DFT results

CuNpPO (P4/nmm) by DFT (LDA) -> formation energy -1.56 eV/atom
Pb3TaHf2O9 (P-3m1) by hybrid DFT (HSE06) (remark: doubtful: it includes the strain energy of another functional's geometry) -> formation energy -2.43 eV/atom
calcium nickel nitride (P4/mmm) by DFT (LDA) (remark: doubtful: it includes the strain energy of another functional's geometry) -> formation energy -0.88 eV/atom
CrSnInH6 (P-6m2) by r2SCAN+rVV10 -> formation energy 0.29 eV/atom
Nb5WC3N3 (P3m1) by BLYP (remark: doubtful: it includes the strain energy of another functional's geometry) -> formation energy -0.74 eV/atom
La3Li2Ga2 (C2/m) by DFT (r2SCAN) -> formation energy -0.34 eV/atom
BiInTe3 (R3m) by r2SCAN+rVV10 (remark: doubtful: it includes the strain energy of another functional's geometry) -> formation energy -0.31 eV/atom
CsKSn2As2 (P3m1) by PET-OMat-S+D3(BJ) (machine-learned potential) -> formation energy -0.40 eV/atom
Cd6STe5 (P3m1) by DFT (LDA) -> formation energy -0.39 eV/atom
NiSr2O3I (P4/nmm) by r2SCAN+rVV10 -> formation energy -2.23 eV/atom
Cr2O (Pbcn) by DFT (LDA) (remark: doubtful: it includes the strain energy of another functional's geometry) -> formation energy -0.83 eV/atom
Hg2Mn2MgTe5 (Cm) by PET-OMat-S (machine-learned potential) -> formation energy -0.29 eV/atom
CuBiO2 (P21/m) by HSE06+D3(BJ) (remark: doubtful: it includes the strain energy of another functional's geometry) -> formation energy -0.86 eV/atom
Pd2Ge (P63/mmc) by hybrid DFT (HSE06) (remark: doubtful: it includes the strain energy of another functional's geometry) -> formation energy -0.56 eV/atom
SnVTi2Se8 (P3m1) by TM (remark: doubtful: it includes the strain energy of another functional's geometry) -> formation energy -0.84 eV/atom
TiPb4Ba2O8 (I4/mmm) by DFT-PBEsol -> formation energy -1.88 eV/atom
Au2MnCd (Fm-3m) by TM -> formation energy -0.09 eV/atom
TiNb2SiC4 (P3m1) by DFT (LDA) -> formation energy 0.03 eV/atom
Mo4Co3Cu3 (P3m1) by DFT (r2SCAN) -> formation energy 0.34 eV/atom
Al3CuP2Se2 (P-4m2) by vdW-DF-cx -> formation energy -0.58 eV/atom
C6H18F2N2Pd (C2/m) by rVV10 -> formation energy -0.40 eV/atom
HfSi3S8 (C2/m) by DFT-PBEsol -> formation energy -0.65 eV/atom
RuMn4Nb5 (P4/mmm) by mBEEF (remark: doubtful: it includes the strain energy of another functional's geometry) -> formation energy -0.10 eV/atom
NiCoFe5 (Cm) by DFT (r2SCAN) -> formation energy -0.09 eV/atom
Mn2Fe3Sn3 (Pmmm) by DFT-PBEsol -> formation energy 0.18 eV/atom
In7P6Sb (Cm) by BEEF-vdW (remark: doubtful: it includes the strain energy of another functional's geometry) -> formation energy -0.17 eV/atom
TiNb4C5 (R-3m) by hybrid DFT (HSE06) -> formation energy -0.77 eV/atom
Pd2LaGeSb (P4/nmm) by SCAN (remark: doubtful: it includes the strain energy of another functional's geometry) -> formation energy -1.04 eV/atom
BiCaSeS (R3m) by MS2 (remark: doubtful: it includes the strain energy of another functional's geometry) -> formation energy -0.97 eV/atom
Sn5Si4C3 (Pm) by DFT (r2SCAN) -> formation energy 0.50 eV/atom
Al4PtCo3 (Im-3m) by MACE-MPA-0 (machine-learned potential) -> formation energy -0.67 eV/atom
Al6ScBP8 (P3m1) by DFT (r2SCAN) -> formation energy -0.62 eV/atom